compound, space group, case, method, remark, result
MnZn3, P4/mmm, "+2.25% biaxial strain in the (100) plane, other dimensions held", PBE, doubtful, energy relative to the unstrained cell 8.198 meV/atom
ordered Cd0.8Zn0.2Te, Cm, "-1.5% biaxial strain in the (001) plane, other dimensions held", MACE-MPA-0 (machine-learned potential), -, "energy relative to the unstrained cell 4.078 meV/atom; mean in-plane stress, positive in tension -1.281 GPa"
WMo2, P-3m1, +1.5% uniaxial strain along [0001], EAM (force field), -, "energy relative to the unstrained cell 3.529 meV/atom; uniaxial stress, positive in tension 4.697 GPa"
MgCo6Ge6, P6/mmm, +3% biaxial strain in the (0001) plane, PBEsol, doubtful, energy relative to the unstrained cell 23.73 meV/atom
InAlS3, P63/mmc, +0.5% uniaxial strain along [11-20], PBEsol, -, "energy relative to the unstrained cell 0.092 meV/atom; uniaxial stress, positive in tension 0.298 GPa"
ordered PbS0.8Se0.2, R-3m, +0.8% uniaxial strain along [1-100], MACE-MPA-0 (machine-learned potential), -, "energy relative to the unstrained cell 0.275 meV/atom; uniaxial stress, positive in tension 0.397 GPa"
PbCdSn2S4, C2/m, -2.25% biaxial strain in the (100) plane, MACE-MPA-0 (machine-learned potential), -, "energy relative to the unstrained cell 4.431 meV/atom; mean in-plane stress, positive in tension -1.241 GPa"
SiO2 (silicon(IV) oxide), C2/c, +0.8% biaxial strain in the (010) plane, AM05, -, "energy relative to the unstrained cell 0.116 meV/atom; mean in-plane stress, positive in tension 0.690 GPa"
3C-carborundum, F-43m, +4.5% shear strain between [001] and [110], MEAM (force field), -, energy relative to the unstrained cell 8.882 meV/atom; shear stress 6.117 GPa
ordered InP0.5As0.5, P3m1, -1.5% uniaxial strain along [0001], PBEsol, -, "energy relative to the unstrained cell 1.957 meV/atom; uniaxial stress, positive in tension -1.552 GPa"
InGaTe2, I222, "+1.6% biaxial strain in the (001) plane, other dimensions held", PBE, -, "energy relative to the unstrained cell 2.590 meV/atom; mean in-plane stress, positive in tension 0.839 GPa"
Ni4AgCuSn2, R-3m, "+1.5% biaxial strain in the (10-10) plane, other dimensions held", MACE-MPA-0 (machine-learned potential), -, "energy relative to the unstrained cell 5.801 meV/atom; mean in-plane stress, positive in tension 4.193 GPa"
ordered Ge0.25Si0.75O2, P-4, +1.6% biaxial strain in the (001) plane, PBEsol, -, "energy relative to the unstrained cell 0.528 meV/atom; mean in-plane stress, positive in tension 0.637 GPa"
ordered Ge0.4Si0.6C, P3m1, "+3% biaxial strain in the (0001) plane, other dimensions held", PBE, -, "energy relative to the unstrained cell 30.72 meV/atom; mean in-plane stress, positive in tension 13.84 GPa"
CrTi2TaC4, Cmmm, +1% uniaxial strain along [001], MACE-MPA-0 (machine-learned potential), -, "energy relative to the unstrained cell 1.363 meV/atom; uniaxial stress, positive in tension 4.402 GPa"
MnNi3O4, P2/m, "+2% biaxial strain in the (001) plane, other dimensions held", rigid-ion Morse (force field), -, "energy relative to the unstrained cell 9.062 meV/atom; mean in-plane stress, positive in tension 7.079 GPa"
Ga3AlSb4, R3m, -2% uniaxial strain along [0001], r2SCAN+D3(BJ), -, "energy relative to the unstrained cell 3.790 meV/atom; uniaxial stress, positive in tension -2.066 GPa"
ZnGeN2 (zinc germanium dinitride), P3m1, +0.75% biaxial strain in the (0001) plane, PBE+D3(BJ), -, "energy relative to the unstrained cell 1.336 meV/atom; mean in-plane stress, positive in tension 2.388 GPa"
Pt2SSe3, Cm, "+1.6% biaxial strain in the (100) plane, other dimensions held", LDA, -, "energy relative to the unstrained cell 7.816 meV/atom; mean in-plane stress, positive in tension 4.006 GPa"
WCoCuAl, P4mm, +2% uniaxial strain along [100], EAM (force field), -, "energy relative to the unstrained cell 0.805 meV/atom; uniaxial stress, positive in tension 0.944 GPa"
Ta2O5 (ditantalum pentoxide), Cmmm, +4.5% uniaxial strain along [001], PBE, -, "energy relative to the unstrained cell 53.12 meV/atom; uniaxial stress, positive in tension 25.54 GPa"
ordered Ba1.5Sr0.5ZrO4, Amm2, "+3% uniaxial strain along [001], other dimensions held", rigid-ion Morse (force field), -, "energy relative to the unstrained cell 8.007 meV/atom; uniaxial stress, positive in tension 4.781 GPa"
ordered Zr0.25Ti0.75Si, Pm, "+1% biaxial strain in the (001) plane, other dimensions held", PET-MAD-S 1.6 (machine-learned potential), -, "energy relative to the unstrained cell 3.219 meV/atom; mean in-plane stress, positive in tension 3.248 GPa"
HfSnO4, Cmmm, +1% biaxial strain in the (001) plane, r2SCAN, -, "energy relative to the unstrained cell 2.535 meV/atom; mean in-plane stress, positive in tension 3.638 GPa"
InTaS2Se2, Pm, -0.5% biaxial strain in the (100) plane, LDA, -, "energy relative to the unstrained cell -0.007 meV/atom; mean in-plane stress, positive in tension 0.167 GPa"
ε-Ag3Sn, Pmmn, +1.5% biaxial strain in the (001) plane, PBE, doubtful, energy relative to the unstrained cell 2.052 meV/atom
EuCdZnP2, P3m1, -3% biaxial strain in the (11-20) plane, MACE-MPA-0 (machine-learned potential), -, "energy relative to the unstrained cell 14.16 meV/atom; mean in-plane stress, positive in tension -3.583 GPa"
rutile titanium(IV) oxide, -, -1% biaxial strain in the (001) plane, r2SCAN+D3(BJ), -, "energy relative to the unstrained cell 2.584 meV/atom; mean in-plane stress, positive in tension -4.079 GPa"
InGaO3, R3c, +3% biaxial strain in the (11-20) plane, PBE, -, "energy relative to the unstrained cell 14.25 meV/atom; mean in-plane stress, positive in tension 6.413 GPa"
Ge5SSe2Te2, Cm, -4.5% biaxial strain in the (001) plane, PET-OMAD-S (machine-learned potential), -, "energy relative to the unstrained cell 15.21 meV/atom; mean in-plane stress, positive in tension -1.837 GPa"
PtCd2Zn, P4/mmm, +2% uniaxial strain along [001], SevenNet-l3i5 (machine-learned potential), -, "energy relative to the unstrained cell 1.453 meV/atom; uniaxial stress, positive in tension 1.191 GPa"
Fe2Co3Ni3, Pmmm, +1.5% biaxial strain in the (001) plane, MEAM (force field), -, "energy relative to the unstrained cell 3.700 meV/atom; mean in-plane stress, positive in tension 3.377 GPa"